Calculated properties

* bond scission of adsorbed CCHCHC that gives CCHCC* and H* on molybdenum (110): r2SCAN+rVV10//rev-vdW-DF2 (remark: not checked against measurements) reaction energy (each species adsorbed separately) -0.05 eV
* Si3N4 glass, reaction Si-N + HF → Si-F + H-N of one molecule with one Si-N bond, for one 1.66 Å Si–N bond chosen for its low-energy transition state, attacked Si coordinated by 4 N, leaving N by 3 Si, Si–N–Si angles 113° and 121° to that bond: rev-vdW-DF2 on r2SCAN+rVV10 geometries (remark: the same calculation in r2SCAN+rVV10 missed its lab check on reaction energies; a learned potential made the glass; the attacked bond doesn't fully break) reaction energy (from the free gas and the empty glass, negative if favourable) -1.56 eV
* reaction Ru(acac)2(CO)* → Ru(acac)2* + CO* on Ru(10-11), acac: acetylacetonate: RPBE//rev-vdW-DF2 (remark: this method puts whole depositions too far uphill) reaction energy (each species adsorbed separately) 0.00 eV
* amorphous SiO2 with 4.1 OH groups per square nanometer, reaction O-SiH(NMe2)2* → O-SiH2(NMe2)* + MeN=CH2 (β-hydride elimination; following O-H* + SiH(NMe2)3 → O-SiH(NMe2)2* + HNMe2; the grafted Si is bonded to one O of the surface), surface supercell of 1.45 nm²: RPBE//r2SCAN+rVV10 (remark: not checked against measurements; one patch of a glass that a learned potential made) reaction energy (to the separated products) 1.68 eV, reaction energy (to the separated products, at the best site found) 1.30 eV, reaction energy (to the adsorbed products, before desorption) 1.54 eV, desorption energy of the gaseous product 0.14 eV
* W (110), bare, reaction HfCp(NMe2)3 → C11H22HfN3* + H* (by C-H scission; HfCp(NMe2)3 = (cyclopentadienyl)tris(dimethylamido)hafnium) at a full inhibitor layer of (dimethylamino)trimethylsilane (bound by SiMe3(NMe2) → SiC5H14N* + ½ H2; 2.0 per nm²), less one molecule per cell,, supercell area of 1.48 nm²: r2SCAN+rVV10 (remark: not checked against measurements) reaction energy (from the separated reactants to the adsorbed products) -2.89 eV
* reaction Rh(CH2CHCHCH2)(Cp)* + O* → Rh(CH2CHCHCH)(Cp)* + OH* on Rh(111): RPBE//rev-vdW-DF2 (remark: this method puts whole depositions too far uphill) reaction energy (each species adsorbed separately) -0.41 eV
* Co (0001), bare, reaction Hf(NMe2)4 → C8H23HfN4* + H* (by C-H scission; Hf(NMe2)4 = tetrakis(dimethylamido)hafnium) at a full inhibitor layer of acetic acid (bound by AcOH → C2H3O2* + ½ H2; 6.8 per nm²), supercell area of 1.47 nm²: optB88-vdW//r2SCAN+rVV10 (remark: not checked against measurements; a product has no bond to the surface, and might desorb; the inhibitors move aside, over an unknown barrier) reaction energy (from the separated reactants to the adsorbed products) 0.16 eV
* Cu2O(100) with 5.6 bridging OH per nm² (a model of copper's native oxide), reaction Ru(acac)2(CO)2 → Ru(acac)(CO)2* + acac* (Ru(acac)2(CO)2 = bis(acetylacetonato)dicarbonylruthenium), 1.43 nm² cell: optB88-vdW//r2SCAN+rVV10 (remark: not checked against measurements) reaction energy (from the separated reactants to the adsorbed products) -0.29 eV
* Si(111) surface covered with adsorbed hydrogen, reaction H(g) + H* → H2(g) (abstraction by a radical) at a surface Si atom, surface supercell of 1.15 nm²: r2SCAN+rVV10 (remark: not checked against measurements) reaction energy (from the separated reactants to the separated products) -1.18 eV, reaction energy (from the separated reactants to the adsorbed products, before desorption) -1.20 eV, desorption energy of the gaseous product 0.03 eV
* hydroxylated monoclinic ZrO2(-111), with 4.5 bridging OH per nm², reaction O-H* + Ru(EtCp)(NC4H4) → O-Ru(EtCp)* + pyrrole (Ru(EtCp)(NC4H4) = (ethylcyclopentadienyl)(pyrrolyl)ruthenium), 1.33 nm² cell: r2SCAN+rVV10 (remark: not checked against measurements) reaction energy (from the separated reactants to the adsorbed products) -1.05 eV, reaction energy (from the separated reactants to the separated products) 0.06 eV, reaction energy (from the separated reactants to the separated products, with the surface annealed) -0.05 eV, desorption energy of the gaseous product 1.11 eV
* the reaction Al(C2H5)2(acac)* → Al(C2H5)2* + acac* on Al-terminated θ-CuAl2(001), acac: acetylacetonate: r2SCAN+rVV10//rev-vdW-DF2 (remark: this method puts whole depositions too far uphill; the surface itself rearranges) reaction energy (each species adsorbed separately) 0.33 eV
* bond scission of adsorbed CH3CHCH2 that gives CH2CHCH2* and H* on iridium (211): r2SCAN+rVV10//rev-vdW-DF2 (remark: not checked against measurements) reaction energy (each species adsorbed separately) -0.98 eV